DFT results

1. PtNiS4 (#10): rev-vdW-DF2 DOS near EF (about ±0.2 eV) 0.378 states/eV per atom